DFT-PBEsol gives PdNi₃Co₄Fe₂ (P1) a ρ of 9.494 g/cm³, a mean nearest-neighbour distance of 2.437 angstrom, a lattice parameter a of 4.314 angstrom, a lattice parameter b of 4.993 angstrom, a c-axis length of 5.595 angstrom and an average nearest-neighbor distance around Ni (CN = 12) of 2.503 angstrom.
DFT-HSE06 predicts that AlB₂PAs₂ (Imm2) has a theoretical band-gap energy of 1.37 eV.
DFT-HSE06 gives a (010) film of SnTa₅ (film thickness ~14 Å, {110}-oriented with respect to the parent cubic axes, V in place of the outermost Ta) (remark: doubtful) a work function of 3.69 eV.
BEEF-vdW predicts that Sc₃SiN (P4/mbm) has a near-Fermi-level density of states (DOS, window half-width ≈ 0.2 eV) of 0.861 states/eV per atom.
HSE12 predicts that a (010) film of Al₂GaNiPd₂Hf₃ (~12 Å thick ({10-10} of the parent hexagonal lattice), outermost Pd replaced by Pt) has a work function of 4.28 eV.
DFT-PBEsol predicts that Co_{Cu} in InCuPtMg (F4̄3m) (substituted fraction x = 1/8) has a near-Fermi-level density of states (DOS, window half-width ≈ 0.4 eV) of 0.344 states/eV per atom, a spin polarization around the Fermi energy of -5.11 %, a M_tot per cell of 0.667 Bohr magnetons and a maximum site-projected spin moment of 0.820 Bohr magnetons.
DFT-r2SCAN gives C_{O} in rhombohedral TaBiBa₂O₆ (substituted fraction x = 1/18) a M_tot per cell of 2 Bohr magnetons and a maximum site-projected spin moment of 1.298 Bohr magnetons.
DFT-PBEsol predicts that P_{Se} in ZnCd₃S₂Se₂ (Cmm2) (substituted fraction x = 1/8) has an energy of substitution of 2.04 eV.
DFT-r2SCAN predicts that Ni₄PdPt₃ (P4mm) has a near-Fermi-level density of states (DOS, window half-width ≈ 0.4 eV) of 1.057 states/eV per atom, a spin polarization around the Fermi energy of -56.87 % and a maximum site-projected spin moment of 0.944 Bohr magnetons.
DFT-r2SCAN predicts that the Al₂Sc (112̄0) surface (P6/mmm) (slab thickness = 13.4 Å) has a mean nearest-neighbour distance of 2.733 angstrom, a slab thickness between the outermost nuclei of 11.47 angstrom and a minimum interatomic distance of 2.581 angstrom.
DFT-r2SCAN gives a neutral Sb-on-Se antisite (site 2 of 2) in La4SnSbSe2 (P2/m) (32-atom cell, from the pure elements) (remark: doubtful) an E_f of 1.60 eV.
DFT-PBEsol predicts that a (10-10) film of Ir₃Ti₄ (~13 Å thick, outermost Ti replaced by Hf) (remark: doubtful: the average over energy may be far from the value at the Fermi level itself, and can even change the other way) has a near-Fermi-level density of states (DOS, window half-width ≈ 0.2 eV) of 0.777 states/eV per atom.
DFT-r2SCAN predicts that Ni₂Co₄Fe (R3m) has a near-Fermi-level density of states (DOS, window half-width ≈ 0.2 eV) of 0.854 states/eV per atom, a spin polarization around the Fermi energy of -68.93 % and a maximum site-projected spin moment of 2.837 Bohr magnetons.
PBEsol+DMFT predicts that Na_{Sr} in ZnRuSr₂O₆ (C2/m) (substituted fraction x = 1/8) has a largest lasting magnetic moment of any d shell in the paramagnetic regime of 1.400 Bohr magnetons and a largest instantaneous d-shell magnetic moment of 2.080 Bohr magnetons.
DFT-HSE06 predicts that Bi_{Y} in AlB2-type YB₂ (substituted fraction x = 1/8) has an energy of substitution of 4.15 eV.
r2SCAN+D3(BJ)-ATM predicts that H_{O} (next to 3 V) in V₂CaO₅ (P2₁/m) (substituted fraction x = 1/20) (remark: doubtful: the result may have an error that comes from the set-up or the analysis) has a theoretical widest DOS gap near the Fermi level EF of 0.508 eV.
DFT-PBEsol predicts that Mg_{Sc} in Ru₄Zr₃Sc (R3̄m) (substituted fraction x = 1/4) has a near-Fermi-level density of states (DOS, window half-width ≈ 0.4 eV) of 0.334 states/eV per atom.
SevenNet-0 (machine-learned potential) predicts that Sc4RhPd2Ag (R-3m) (remark: without LO-TO splitting) has a maximum zone-center phonon frequency (no LO-TO splitting) of 174 cm⁻¹.
DFT (LDA) gives the Au₃Co₂Ti₃ (101̄0) surface (P6̄2m) (slab thickness = 11.8 Å) a near-Fermi-level density of states (DOS, window half-width ≈ 0.2 eV) of 1.014 states/eV per atom.
r2SCAN+SOC predicts that the Mo₄V₃ (100) surface (I4/mmm) (slab thickness = 4.6 Å) (remark: doubtful: it includes the strain energy of another functional's geometry) has an E_surf of 3.38 J/m2.
r2SCAN+rVV10 gives the (010) surface of Pt5NiGeSi2 (Amm2) (11.5 Å film) (remark: doubtful: it includes the strain energy of another functional's geometry) an E_surf of 1.86 J/m2.
DFT-HSE06 predicts that a neutral La-on-Ga antisite in La2Ir3Ga (R-3m) (24-atom cell) has a near-Fermi-level density of states (DOS, window half-width ≈ 0.4 eV) of 0.449 states/eV per atom.
DFT-r2SCAN predicts that Ge substituting for Al in NiCu2Al (P4/mmm) (1 in 8) has a near-Fermi-level density of states (DOS, window half-width ≈ 0.4 eV) of 0.417 states/eV per atom.
DFT-PBEsol gives the L21 AlNi₂Hf (110) surface (slab thickness = 10.6 Å) a mean nearest-neighbour distance of 2.537 angstrom, a slab thickness between the outermost nuclei of 8.742 angstrom and a minimum interatomic distance of 2.484 angstrom.